crystal & space group & case & theory & result \\
\hline
3R-LaCuO2 & - & under biaxial strain of +2.4% in the (0001) plane, other dimensions fixed & HSE06 & lowest optical phonon at the zone centre (negative if imaginary) 105.9 cm⁻¹ \\
MgZnHg2S4 & I-42m & - & r2SCAN & lowest optical phonon at the zone centre (negative if imaginary) 34.35 cm⁻¹ \\
Ca1 Cs1 F4 Rb1 & I4mm & - & PBEsol & lowest optical phonon at the zone centre (negative if imaginary) 40.57 cm⁻¹; mean electronic relative permittivity 2.255; long-wavelength refractive index (mean over directions) 1.502; birefringence (extraordinary less ordinary index) 0.006 \\
ordered Ge0.625Si0.375 & Pm & biaxial ε_∥ = +3.6%, (001) plane & GFN1-xTB (tight binding) & lowest optical phonon at the zone centre (negative if imaginary) 59.19 cm⁻¹ \\